DFT results

compound  symmetry  system  theory  remark  result
Au3VTe4  P-43m, #215  -  DFT-PBEsol  without LO-TO splitting  highest zone-center phonon frequency 241 cm-1
CoSi  Pnma  -  MACE-MPA-0 (machine-learned potential)  -  lowest optical phonon at the zone centre (negative if imaginary) 154.1 cm⁻¹
CaScCu2Sn2  P-3m1  -  DFT-r2SCAN  without LO-TO splitting  highest zone-center phonon frequency 227 cm-1
Cd3Zn2Se2Te3  R3m  +1.5% biaxial strain in the (0001) plane, other dimensions held  Stillinger-Weber (force field)  -  lowest optical phonon at the zone centre (negative if imaginary) 34.32 cm⁻¹
Mg3HfZr2Ni6  Immm, #71  -  DFT-PBEsol  -  bulk modulus 134 GPa
Hg2ZnSeTe2  I-4m2, #119  -  PET-MAD-S 1.6 (machine-learned potential)  without LO-TO splitting  highest zone-center phonon frequency 183 cm-1
Y4Hf3ZrPb4  C2/m, #12  -  DFT-PBEsol  -  formation energy -0.39 eV/atom
B4PAsSb2  I-42m, #121  (001) in-plane biaxial strain of +3%, no out-of-plane cell relaxation  DFT-r2SCAN  -  mean distance to the nearest neighbour 2.121 Å; shortest distance from Sb to its first shell of neighbours 2.267 Å; longest distance from Sb to its first shell of neighbours 2.267 Å
Cd3ZnS3Te  Pm  +1% biaxial strain in the (010) plane, other dimensions held  DFT-PBEsol  -  lowest optical phonon at the zone centre (negative if imaginary) 42.91 cm⁻¹
LaW2SiGeC  P4mm, #99  -  MS1  -  volume 16.5 Å³/atom
HfNbRuN3  P312, #149  -  DFT-r2SCAN  -  calculated band gap 0.00 eV
Zr8ZnCdGa2  P422, #89  -  r²SCAN+SOC  -  volume 20.8 Å³/atom
Nb2AuC  R-3m, #166  -  DFT-r2SCAN  without LO-TO splitting  highest zone-center phonon frequency 637 cm-1
SrAl2S4  I422, #97  -  SG4  -  mean electron effective mass 0.46 m_e
Cs2HfCl4Br2  C2/m, #12  -  DFT-PBEsol  doubtful  mean electron effective mass 1.87 m_e
SnHgSe2  Pmmn, #59  -  optPBE-vdW  -  reflectance at 589 nm 55.16 %; refractive index at 589 nm 4.362; refractive index at 193 nm 1.292; extinction coefficient at 193 nm 1.600